Simulation summary

Q: What does r²SCAN+rVV10 give for a polar o-phase (Pca21) Hf₀.₅Zr₀.₅O₂ (111) layer between two grounded Ir (111) contacts (6 cation planes thick, ordered alloy, fcc Ir strained to fit the film, abrupt single-domain model, polarization counted from cubic fluorite, polarized from bottom to top, with one O vacancy just under cation plane 2 from the bottom (by its place in the cubic fluorite), on a site that is threefold in the bulk, one per 45 Å², neutral cell, planes counted from the interface that the polarization points away from) (remark: not checked against measurements; the defect may be spread over several sites)?
A: The out-of-plane polar cation–anion displacement δz in cation plane 1 is -0.19 Å, the out-of-plane polar cation–anion displacement δz in cation plane 2 is 0.17 Å, the out-of-plane polar cation–anion displacement δz in cation plane 3 is 0.17 Å, the out-of-plane polar cation–anion displacement δz in cation plane 4 is 0.19 Å, the out-of-plane polar cation–anion displacement δz in cation plane 5 is 0.18 Å and the out-of-plane polar cation–anion displacement δz in cation plane 6 is 0.25 Å.

Task: estimate the r²SCAN+rVV10 result for a shorted capacitor of tetragonal (P4mm) PbTiO3 (001) between Cr(001) electrodes (16 cation planes thick, ending in TiO2 below and PbO above, bcc Cr strained to fit the film, abrupt single-domain model, polarized toward the top interface, planes counted from the interface that the polarization points away from) (remark: not checked against measurements).
Answer: out-of-plane polar cation–anion displacement δz in cation plane 1 0.33 Å, out-of-plane polar cation–anion displacement δz in cation plane 2 0.42 Å, out-of-plane polar cation–anion displacement δz in cation plane 3 0.31 Å, out-of-plane polar cation–anion displacement δz in cation plane 4 0.43 Å, out-of-plane polar cation–anion displacement δz in cation plane 5 0.32 Å and out-of-plane polar cation–anion displacement δz in cation plane 6 0.43 Å

Task: estimate the r²SCAN+rVV10 result for a wurtzite AlN(0001) capacitor with Ru(0001) electrodes under short-circuit boundary conditions (16 cation planes thick, hcp Ru strained to fit the film, abrupt single-domain model, planes counted from the interface that the polarization points away from) (remark: not checked against measurements).
Answer: out-of-plane polar cation–anion displacement δz in cation plane 1 0.56 Å, out-of-plane polar cation–anion displacement δz in cation plane 2 0.59 Å, out-of-plane polar cation–anion displacement δz in cation plane 3 0.59 Å, out-of-plane polar cation–anion displacement δz in cation plane 4 0.59 Å, out-of-plane polar cation–anion displacement δz in cation plane 5 0.59 Å and out-of-plane polar cation–anion displacement δz in cation plane 6 0.59 Å

Task: estimate the r²SCAN+rVV10 result for a shorted capacitor of polar (Pca21) ZrO2 (111) between Au(111) electrodes (6 cation planes thick, fcc Au strained to fit the film, abrupt single-domain model, polarization counted from cubic fluorite, planes counted from the interface that the polarization points away from) (remark: not checked against measurements; the electrode is strained by up to 6.8%; an electrode reconstructed).
Answer: out-of-plane polar cation–anion displacement δz in cation plane 1 0.13 Å, out-of-plane polar cation–anion displacement δz in cation plane 2 0.15 Å, out-of-plane polar cation–anion displacement δz in cation plane 3 0.15 Å, out-of-plane polar cation–anion displacement δz in cation plane 4 0.15 Å, out-of-plane polar cation–anion displacement δz in cation plane 5 0.15 Å and out-of-plane polar cation–anion displacement δz in cation plane 6 0.19 Å

Q: What does r²SCAN+rVV10 give for a short-circuited Pt(111)/wurtzite Al₀.₆₇Sc₀.₃₃N(0001)/Pt(111) capacitor (8 cation planes thick, ordered alloy with zigzag chains of the rarer cation, fcc Pt strained to fit the film, abrupt single-domain model, polarized from bottom to top, with one added H atom in the layer of cation plane 4 from the bottom, one per 55 Å², neutral cell, planes counted from the interface that the polarization points away from) (remark: not checked against measurements)?
A: The out-of-plane polar cation–anion displacement δz in cation plane 1 is 0.38 Å, the out-of-plane polar cation–anion displacement δz in cation plane 2 is 0.45 Å, the out-of-plane polar cation–anion displacement δz in cation plane 3 is 0.44 Å, the out-of-plane polar cation–anion displacement δz in cation plane 4 is 0.54 Å, the out-of-plane polar cation–anion displacement δz in cation plane 5 is 0.55 Å and the out-of-plane polar cation–anion displacement δz in cation plane 6 is 0.55 Å.

Task: estimate the r²SCAN+rVV10 result for a metal-ferroelectric-metal stack of (001)-oriented P4mm BaTiO₃ and Al(001) electrodes at zero bias (16 cation planes thick, ending in TiO2 below and BaO above, fcc Al strained to fit the film, started as one domain, polarized toward the top interface, polarity named as it started, planes counted from the interface that the polarization points away from) (remark: not checked against measurements; the film split into two opposed domains, so its polarization and field are only means; an electrode reconstructed).
Answer: out-of-plane polar cation–anion displacement δz in cation plane 1 0.23 Å, out-of-plane polar cation–anion displacement δz in cation plane 2 0.14 Å, out-of-plane polar cation–anion displacement δz in cation plane 3 0.15 Å, out-of-plane polar cation–anion displacement δz in cation plane 4 0.11 Å, out-of-plane polar cation–anion displacement δz in cation plane 5 0.11 Å and out-of-plane polar cation–anion displacement δz in cation plane 6 0.07 Å

Q: What does r²SCAN+rVV10 give for a short-circuited W(111)/wurtzite Al₀.₈₆B₀.₁₄N(0001)/W(111) capacitor (8 cation planes thick, ordered alloy with zigzag chains of the rarer cation, bcc W strained to fit the film, abrupt single-domain model, planes counted from the interface that the polarization points away from) (remark: not checked against measurements)?
A: The out-of-plane polar cation–anion displacement δz in cation plane 1 is 0.52 Å, the out-of-plane polar cation–anion displacement δz in cation plane 2 is 0.55 Å, the out-of-plane polar cation–anion displacement δz in cation plane 3 is 0.55 Å, the out-of-plane polar cation–anion displacement δz in cation plane 4 is 0.55 Å, the out-of-plane polar cation–anion displacement δz in cation plane 5 is 0.55 Å and the out-of-plane polar cation–anion displacement δz in cation plane 6 is 0.55 Å.

Q: What does r²SCAN+rVV10 give for a wurtzite Al₀.₆₇Sc₀.₃₃N(0001) film sandwiched between Si-terminated NiSi₂(111) electrodes under short-circuit conditions (8 cation planes thick, ordered alloy with zigzag chains of the rarer cation, fluorite-type NiSi2 strained to fit the film, abrupt single-domain model, polarized from bottom to top, with one N vacancy in the outermost layer at the top interface, one per 83 Å², neutral cell, planes counted from the interface that the polarization points away from) (remark: not checked against measurements)?
A: The out-of-plane polar cation–anion displacement δz in cation plane 1 is 0.46 Å, the out-of-plane polar cation–anion displacement δz in cation plane 2 is 0.51 Å, the out-of-plane polar cation–anion displacement δz in cation plane 3 is 0.49 Å, the out-of-plane polar cation–anion displacement δz in cation plane 4 is 0.50 Å, the out-of-plane polar cation–anion displacement δz in cation plane 5 is 0.50 Å and the out-of-plane polar cation–anion displacement δz in cation plane 6 is 0.49 Å.

Q: What does r²SCAN+rVV10 give for a shorted capacitor of polar (Pca21) Hf0.5Zr0.5O2 (111) between Rh(111) electrodes (6 cation planes thick, ordered alloy, fcc Rh strained to fit the film, abrupt single-domain model, polarization counted from cubic fluorite, with 1/2 N added for each outermost cation at its top interface, polarized toward the top interface, planes counted from the interface that the polarization points away from) (remark: not checked against measurements)?
A: The out-of-plane polar cation–anion displacement δz in cation plane 1 is 0.15 Å, the out-of-plane polar cation–anion displacement δz in cation plane 2 is 0.19 Å, the out-of-plane polar cation–anion displacement δz in cation plane 3 is 0.19 Å, the out-of-plane polar cation–anion displacement δz in cation plane 4 is 0.18 Å, the out-of-plane polar cation–anion displacement δz in cation plane 5 is 0.19 Å and the out-of-plane polar cation–anion displacement δz in cation plane 6 is 0.23 Å.

Q: What does r²SCAN+rVV10 give for a metal-ferroelectric-metal stack of (001)-oriented P4mm BaTiO₃ and Pt(001) electrodes at zero bias (17 cation planes thick, ending in BaO, fcc Pt strained to fit the film, abrupt single-domain model, with Ca in place of all the outermost cations at its top interface, polarized away from the top interface, planes counted from the interface that the polarization points away from) (remark: not checked against measurements)?
A: The out-of-plane polar cation–anion displacement δz in cation plane 1 is 0.47 Å, the out-of-plane polar cation–anion displacement δz in cation plane 2 is 0.11 Å, the out-of-plane polar cation–anion displacement δz in cation plane 3 is 0.19 Å, the out-of-plane polar cation–anion displacement δz in cation plane 4 is 0.14 Å, the out-of-plane polar cation–anion displacement δz in cation plane 5 is 0.15 Å and the out-of-plane polar cation–anion displacement δz in cation plane 6 is 0.15 Å.

Task: estimate the r²SCAN+rVV10 result for a shorted capacitor of wurtzite Al0.67Sc0.33N (0001) between Ti-ended TiN(111) electrodes (8 cation planes thick, ordered alloy with zigzag chains of the rarer cation, rock-salt TiN strained to fit the film, abrupt single-domain model, polarized from bottom to top, with one added N atom in the layer of cation plane 2 from the bottom, one per 55 Å², neutral cell, planes counted from the interface that the polarization points away from) (remark: not checked against measurements; the electrode is strained by up to 5.6%).
Answer: out-of-plane polar cation–anion displacement δz in cation plane 1 0.71 Å, out-of-plane polar cation–anion displacement δz in cation plane 2 0.54 Å, out-of-plane polar cation–anion displacement δz in cation plane 3 0.51 Å, out-of-plane polar cation–anion displacement δz in cation plane 4 0.52 Å, out-of-plane polar cation–anion displacement δz in cation plane 5 0.53 Å and out-of-plane polar cation–anion displacement δz in cation plane 6 0.53 Å

Q: What does r²SCAN+rVV10 give for a wurtzite AlN(0001) thin film sandwiched between RhAl(110) electrodes under short-circuit conditions (8 cation planes thick, CsCl-type RhAl strained to fit the film, abrupt single-domain model, polarized from bottom to top, with one N vacancy in the outermost layer at the bottom interface, one per 83 Å², neutral cell, planes counted from the interface that the polarization points away from) (remark: not checked against measurements; the electrode is strained by up to 6.4%; an electrode reconstructed)?
A: The out-of-plane polar cation–anion displacement δz in cation plane 1 is 0.54 Å, the out-of-plane polar cation–anion displacement δz in cation plane 2 is 0.58 Å, the out-of-plane polar cation–anion displacement δz in cation plane 3 is 0.59 Å, the out-of-plane polar cation–anion displacement δz in cation plane 4 is 0.59 Å, the out-of-plane polar cation–anion displacement δz in cation plane 5 is 0.59 Å and the out-of-plane polar cation–anion displacement δz in cation plane 6 is 0.59 Å.

Q: What does r²SCAN+rVV10 give for a shorted capacitor of polar (Pca21) ZrO2 (111) between Ru(0001) electrodes (6 cation planes thick, hcp Ru strained to fit the film, abrupt single-domain model, polarization counted from cubic fluorite, with 1/2 F added for each outermost cation at its top interface, polarized toward the top interface, planes counted from the interface that the polarization points away from) (remark: not checked against measurements; the film became distorted at an interface)?
A: The out-of-plane polar cation–anion displacement δz in cation plane 1 is 0.18 Å, the out-of-plane polar cation–anion displacement δz in cation plane 2 is 0.21 Å, the out-of-plane polar cation–anion displacement δz in cation plane 3 is 0.20 Å, the out-of-plane polar cation–anion displacement δz in cation plane 4 is 0.20 Å, the out-of-plane polar cation–anion displacement δz in cation plane 5 is 0.22 Å and the out-of-plane polar cation–anion displacement δz in cation plane 6 is 0.25 Å.

Q: What does r²SCAN+rVV10 give for a short-circuited Pt(111)/wurtzite AlN(0001)/Pt(111) capacitor (8 cation planes thick, fcc Pt strained to fit the film, abrupt single-domain model, with 1/3 H added for each outermost cation at its top interface, polarized toward the top interface, planes counted from the interface that the polarization points away from) (remark: not checked against measurements; an electrode reconstructed)?
A: The out-of-plane polar cation–anion displacement δz in cation plane 1 is 0.51 Å, the out-of-plane polar cation–anion displacement δz in cation plane 2 is 0.58 Å, the out-of-plane polar cation–anion displacement δz in cation plane 3 is 0.59 Å, the out-of-plane polar cation–anion displacement δz in cation plane 4 is 0.59 Å, the out-of-plane polar cation–anion displacement δz in cation plane 5 is 0.59 Å and the out-of-plane polar cation–anion displacement δz in cation plane 6 is 0.59 Å.